{"formula": "fcc Ir", "case": "-2.25% uniaxial strain along [111], other dimensions held", "xc": "r²SCAN+D3(BJ)", "resistivity times mean free path, ρλ (in the basal plane) [10⁻¹⁶ Ω m²]": 3.614, "resistivity times mean free path, ρλ (along c) [10⁻¹⁶ Ω m²]": 3.779, "energy relative to the unstrained cell [meV/atom]": 17.76, "uniaxial stress, positive in tension [GPa]": -18.73}
{"formula": "Sc2AsTe", "sg": "R-3m", "xc": "DFT (PBEsol)", "resistivity times mean free path, ρλ (in the basal plane) [10⁻¹⁶ Ω m²]": 14.03, "resistivity times mean free path, ρλ (along c) [10⁻¹⁶ Ω m²]": 35.12}
{"formula": "tetragonal Ti2MoNi", "sg": "P4/mmm", "xc": "r2SCAN meta-GGA", "resistivity times mean free path, ρλ (in the basal plane) [10⁻¹⁶ Ω m²]": 7.762, "resistivity times mean free path, ρλ (along c) [10⁻¹⁶ Ω m²]": 15.25}
{"formula": "tetragonal MgPd2Ag", "sg": "P4/mmm", "case": "on the lattice of MgPd2Zn", "xc": "DFT (PBEsol)", "resistivity times mean free path, ρλ (in the basal plane) [10⁻¹⁶ Ω m²]": 11.73, "resistivity times mean free path, ρλ (along c) [10⁻¹⁶ Ω m²]": 10.29}